First-principles data

(1̄11)-oriented monoclinic ZrO₂ after surface hydroxylation (4.5 × 10¹⁴ OH/cm² in bridging sites), surface Zr atom (bonded to 6 O, and to Cl of the adsorbate; 1.7 Å below the adsorbate-free surface's top heavy atom; one of 2 alike) beside intact adsorbed Si2Cl6, at a coverage of 0.75/nm² | r2SCAN ΔSCF on r2SCAN+rVV10 geometries (remark: its lab check passed, but had no case like this; partly dissociated, with a bond stretched by over 18%; a bond of the surface opens; less sure for a transition metal in a compound) | core-level Zr 3d5/2 binding-energy shift (relative to the substrate's own line): 0.18 eV | initial-state part of the Zr 3d5/2 shift (relative to the substrate's own line): 0.17 eV | final-state (screening) part of the Zr 3d5/2 shift (relative to the substrate's own line): 0.01 eV
bare w-ZnO(101̄0), Zr atom (in C6H18N3Zr; bonded to 3 N, and to 2 O of the surface) of the adsorbed product of the step Zr(NMe2)4 → Zr(NMe2)3* + NMe2*, at a coverage of 0.75/nm² | PBEsol ΔSCF on r2SCAN+rVV10 geometries (remark: not checked against measurements; the product may have lower forms; less sure for a transition metal in a compound) | core-level Zr 3d5/2 binding-energy shift (relative to Zr bonded to 4 N in gaseous Zr(NMe2)4): 1.27 eV
bare Cu(111) slab, Zr atom (bonded to 4 N, and to Cu of the surface) of intact adsorbed Zr(NEtMe)4, at a coverage of 0.67/nm² | RPBE ΔSCF on r2SCAN+rVV10 geometries (remark: not checked against measurements; less sure for a transition metal in a compound) | core-level Zr 3d5/2 binding-energy shift (relative to Zr bonded to 4 N in gaseous Zr(NEtMe)4, after adding the adsorbate-free surface's work function): 0.04 eV
bixbyite (Ia-3) In₂O₃ with a hydroxylated (111) face carrying bridging OH at an areal density of 3.4 nm⁻², Zr atom (in C9H17N2Zr; bonded to 2 N and 5 C, and to O of the surface) of the adsorbed product of the step O-H* + ZrCp(NMe2)3 → O-Zr(C5H5)(NMe2)2* + HNMe2, at a coverage of 0.56/nm² | HSE06 ΔSCF on r2SCAN+rVV10 geometries (remark: not checked against measurements; the product may have lower forms; less sure for a transition metal in a compound) | core-level Zr 3d5/2 binding-energy shift (relative to Zr bonded to 3 N and 5 C in gaseous ZrCp(NMe2)3): 0.00 eV